1. PtPd12La4 in Im-3m, No. 229: r²SCAN shear modulus μ 26.1 GPa, Young's modulus 73.3 GPa, Poisson coefficient 0.40, crystallographic density D_x 10.4 g cm⁻³, bulk modulus −V(∂P/∂V) 127 GPa, A^U 0.04
2. In4Pt4Pd5 in I4/m, No. 87: r²SCAN interband part of Im ε(ω) at a photon energy of 0.5 eV 77, interband part of Im ε(ω) at a photon energy of 0.75 eV 47, interband part of Im ε(ω) at a photon energy of 1 eV 33, interband part of Im ε(ω) at a photon energy of 1.25 eV 28, interband part of Im ε(ω) at a photon energy of 1.5 eV 23, interband part of Im ε(ω) at a photon energy of 2 eV 15